{"compound": "monoclinic Ca₅Pt₂", "space_group": "C2/c", "method": "DFT-r2SCAN", "electrons per atom (filled shells, Pt 5d)": 9.6, "band centre from the Fermi level (filled shells, Pt 5d) [eV]": -3.12}
{"compound": "tetragonal Sr₂ScPt₄Al₃", "space_group": "P-4m2", "method": "DFT-r2SCAN", "nearest neighbours (Pt–Al) [Å]": 2.52, "nearest neighbours (Sc–Pt) [Å]": 2.67, "nearest neighbours (Sr–Pt) [Å]": 3.34}
{"compound": "monoclinic Ag₂NpO₄", "space_group": "C2/m", "method": "r²SCAN+U", "mean Bader charge (Ag) [e]": 0.68, "mean Bader charge (Np) [e]": 2.80, "mean Bader charge (O) [e]": -1.04}
{"compound": "cubic Mg₂FeO₄", "space_group": "Fd-3m", "method": "r²SCAN+U", "field gradient's asymmetry (O)": 0.00, "quadrupole coupling size (O) [MHz]": 3.68, "highest NQR line (O) [MHz]": 1.10}
{"compound": "triclinic As₂P", "space_group": "P1", "method": "DFT-HSE06", "computed band gap [eV]": 1.08}
{"compound": "rhombohedral Y₂Ga₂Te", "space_group": "R-3m", "method": "DFT-r2SCAN", "nearest neighbours (Ga–Ga) [Å]": 2.50, "nearest neighbours (Y–Ga) [Å]": 2.96, "nearest neighbours (Y–Te) [Å]": 3.13}
{"compound": "BaCdGeS4", "space_group": "Fdd2", "method": "r²SCAN+rVV10", "electron effective mass [m_e]": 1.30}
{"compound": "monoclinic Ag₂Bi₂US₆", "space_group": "C2/m", "method": "r²SCAN+rVV10", "hole mass (at 9° from the normal to the bc plane) [m_e]": 5.1, "hole mass (at 9° from c) [m_e]": 15, "hole mass (along b) [m_e]": 22}
{"compound": "tetragonal Mg₇In", "space_group": "I4/mmm", "method": "DFT-r2SCAN", "remark": "metallic, and in good metals electrons carry most of the heat", "bulk over shear modulus": 1.78, "longitudinal sound speed [km/s]": 5.27, "transverse sound speed [km/s]": 2.99, "mean sound speed [km/s]": 3.32, "Debye temperature [K]": 350, "minimum lattice thermal conductivity [W/(m K)]": 0.79}
{"compound": "tetragonal W₅As₄", "space_group": "I4/m", "method": "DFT-r2SCAN", "interband ε2 (3 eV)": 13, "interband ε2 (5 eV)": 14}
{"compound": "SrBiO(AsO4)", "space_group": "P-1", "method": "DFT-r2SCAN", "elastic constant (C44) [GPa]": 29.2, "elastic constant (C55) [GPa]": 39.9, "elastic constant (C66) [GPa]": 26.5, "elastic constant (C14) [GPa]": -0.2, "elastic constant (C15) [GPa]": -0.3, "elastic constant (C16) [GPa]": 13.3}
{"compound": "SnBi3", "space_group": "Pmm2", "method": "r²SCAN+rVV10", "electrons per atom (filled shells, Sn 5s)": 1.7, "band centre from the Fermi level (filled shells, Sn 5s) [eV]": -6.62, "electrons per atom (filled shells, Sn 5p)": 2.4, "band centre from the Fermi level (filled shells, Sn 5p) [eV]": -2.51, "electrons per atom (filled shells, Bi 6s)": 1.8, "band centre from the Fermi level (filled shells, Bi 6s) [eV]": -10.79}